First-principles data

rev-vdW-DF2 gives the band of the rock of CH3 bonded to N (the 3rd highest in wavenumber of 3 such; 4 modes per cell) at the reacting site after the step Si-H* + HfCp(NMe2)3 → Si-Hf(C5H5)(NMe2)2* + HNMe2 on (2×1)-reconstructed Si(100) surface with each dimer atom capped by a single H (1.2 nm² cell) (remark: the product may have lower forms) a harmonic wavenumber (intensity-weighted mean) of 1045 cm-1.
rev-vdW-DF2 predicts that the band of the Ta-O stretch of OH bonded to Ta (the higher in wavenumber of 2 such; 3 modes per cell) on a-Ta2O5 with 4.7 surface OH sites per nm² (1.3 nm² cell) (remark: such values missed their lab check in r2SCAN+rVV10; one small patch, and a learned potential made the glass) has a harmonic wavenumber (intensity-weighted mean) of 685 cm-1.
rev-vdW-DF2 predicts that the band of the antisymmetric Si-O stretch of O bonded to two Si (the lower in wavenumber of 2 such; one mode per cell) at the reacting site after the step O-H* + O-SiH3* → (O)2SiH2* + H2 (earlier: SiH3(NiPr2) binds at O-H and loses NiPr2 as HNiPr2) on a-SiO2 with 4.1 surface OH sites per nm² (1.5 nm² cell) (remark: such values missed their lab check in r2SCAN+rVV10; one small patch, and a learned potential made the glass; the product may have lower forms) has a harmonic wavenumber of 1000 cm-1.
r2SCAN+rVV10 gives the band of the bend of OH bonded to three Zn (the higher in wavenumber of 2 such; 4 modes per cell) on hydroxyl-terminated wurtzite-type ZnO(10-10) with 3.0 terminal and 3.0 bridged OH per nm² plus 3.0 coadsorbed H2O per nm² (1.3 nm² cell) (remark: such values missed their lab check in r2SCAN+rVV10) a harmonic wavenumber (intensity-weighted mean) of 1078 cm-1 and a harmonic wavenumber with D in place of H of 776 cm-1.